Q: What does r²SCAN-D4//ωB97X-D3(BJ) give for the gas-phase dissociation Sc(NH2)(NEtMe)2 → Sc(NEtMe)2 + NH2 (remark: not checked against measurements)?
A: The bond dissociation energy at 0 K is 4.13 eV.

Task: estimate the CCSD(T)//ωB97X-D3(BJ) result for the gas-phase dissociation GaF3(NCMe) → GaF2(NCMe) + F (NCMe: acetonitrile) (remark: not checked against measurements).
Answer: bond dissociation energy at 0 K 5.77 eV

Q: What does B2GP-PLYP-D3(BJ)//ωB97X-D3(BJ) give for the gas-phase dissociation InCl2(hfac) → InCl2 + hfac (hfac: hexafluoroacetylacetonato) (remark: not checked against measurements)?
A: The bond dissociation energy at 0 K is 3.96 eV.

Task: estimate the CCSD(T)//ωB97X-D3(BJ) result for the gas-phase dissociation InMe2(dmp) → InMe2 + dmp (dmp: 3-dimethylaminopropyl) (remark: not checked against measurements).
Answer: bond dissociation energy at 0 K 3.37 eV

Task: estimate the CCSD(T)//ωB97X-D3(BJ) result for the gas-phase dissociation SeCl(OtBu) → Se(OtBu) + Cl (remark: not checked against measurements).
Answer: bond dissociation energy at 0 K 2.61 eV

Q: What does PBE0-D3(BJ)//ωB97X-D3(BJ) give for the gas-phase dissociation Pd(NH2)(hfac) → Pd(hfac) + NH2 (hfac: hexafluoroacetylacetonato) (remark: not checked against measurements)?
A: The bond dissociation energy at 0 K is 2.03 eV.

Task: estimate the PBE0-D3(BJ)//ωB97X-D3(BJ) result for the gas-phase dissociation Ni(OH)(hfac) → Ni(OH) + hfac (hfac: hexafluoroacetylacetonato) (remark: not checked against measurements).
Answer: bond dissociation energy at 0 K 4.40 eV

Task: estimate the PBE0-D3(BJ)//ωB97X-D3(BJ) result for the gas-phase dissociation Co(CF3)(CO)3 → Co(CO)3 + CF3 (remark: not checked against measurements; the double hybrid and the other functionals disagree; a ground state's spin is unsure).
Answer: bond dissociation energy at 0 K 1.80 eV

Q: What does ωB97M-V//ωB97X-D3(BJ) give for vapor-phase LaCl2(NiPr2) splitting into neutral LaCl2 and NiPr2 fragments (remark: not checked against measurements)?
A: The bond dissociation energy at 0 K is 3.88 eV.

Task: estimate the PBE0-D3(BJ)//ωB97X-D3(BJ) result for the gas-phase dissociation PtCp2 → PtCp + Cp (remark: not checked against measurements).
Answer: bond dissociation energy at 0 K 3.37 eV

Q: What does CCSD(T)//ωB97X-D3(BJ) give for the gas-phase dissociation Cr(acac) → Cr + acac (acac: acetylacetonato) (remark: not checked against measurements)?
A: The bond dissociation energy at 0 K is 3.64 eV.

Task: estimate the ωB97M-V//ωB97X-D3(BJ) result for the gas-phase dissociation SbCl2(OtBu) → SbCl2 + OtBu (remark: not checked against measurements).
Answer: bond dissociation energy at 0 K 3.09 eV

Q: What does ωB97M-V//ωB97X-D3(BJ) give for dissociation of bis(trimethylsilyl)amide from MoCl5(hmds) in the gas phase (hmds: bis(trimethylsilyl)amido) (remark: not checked against measurements; the double hybrid and the other functionals disagree)?
A: The bond dissociation energy at 0 K is 1.33 eV.

Task: estimate the r²SCAN-D4//ωB97X-D3(BJ) result for the gas-phase dissociation Mo(C2Me2)(CO)5 → Mo(C2Me2)(CO)4 + CO (C2Me2: 2-butyne) (remark: not checked against measurements).
Answer: bond dissociation energy at 0 K 1.08 eV

Q: What does PBE0-D3(BJ)//ωB97X-D3(BJ) give for the gas-phase dissociation Pt(CO)3(NMe3) → Pt(CO)2(NMe3) + CO (remark: not checked against measurements)?
A: The bond dissociation energy at 0 K is 0.87 eV.

Task: estimate the PBE0-D3(BJ)//ωB97X-D3(BJ) result for the gas-phase dissociation PdF(acac) → Pd(acac) + F (acac: acetylacetonato) (remark: not checked against measurements).
Answer: bond dissociation energy at 0 K 3.46 eV

Q: What does CCSD(T)//ωB97X-D3(BJ) give for the gas-phase dissociation SiF3(StBu) → SiF3 + StBu (remark: not checked against measurements)?
A: The bond dissociation energy at 0 K is 4.09 eV.

Task: estimate the B2GP-PLYP-D3(BJ)//ωB97X-D3(BJ) result for the gas-phase dissociation ScCl3(NMe3) → ScCl3 + NMe3 (remark: not checked against measurements).
Answer: bond dissociation energy at 0 K 1.97 eV

Q: What does r²SCAN-D4//ωB97X-D3(BJ) give for the gas-phase dissociation Co(C2Me2)(CO)2(NO) → Co(C2Me2)(CO)2 + NO (C2Me2: 2-butyne) (remark: not checked against measurements)?
A: The bond dissociation energy at 0 K is 1.69 eV.

Task: estimate the PBE0-D3(BJ)//ωB97X-D3(BJ) result for the gas-phase dissociation ScH(tBu)2 → Sc(tBu)2 + H (remark: not checked against measurements).
Answer: bond dissociation energy at 0 K 3.09 eV

Task: estimate the PBE0-D3(BJ)//ωB97X-D3(BJ) result for the gas-phase dissociation AsMe2(OtBu) → AsMe2 + OtBu (remark: not checked against measurements).
Answer: bond dissociation energy at 0 K 2.97 eV

Q: What does CCSD(T)//ωB97X-D3(BJ) give for the gas-phase dissociation SiEt3Cl → SiEt3 + Cl (remark: not checked against measurements)?
A: The bond dissociation energy at 0 K is 5.06 eV.

Task: estimate the r²SCAN-D4//ωB97X-D3(BJ) result for the gas-phase dissociation Se(OiPr)2 → Se(OiPr) + OiPr (remark: not checked against measurements).
Answer: bond dissociation energy at 0 K 2.31 eV

Task: estimate the CCSD(T)//ωB97X-D3(BJ) result for vapor-phase Ni(CO)3(NH3) splitting into neutral Ni(CO)3 and NH3 fragments (remark: not checked against measurements; some of this molecule's thresholds have a large triples correction).
Answer: bond dissociation energy at 0 K 0.81 eV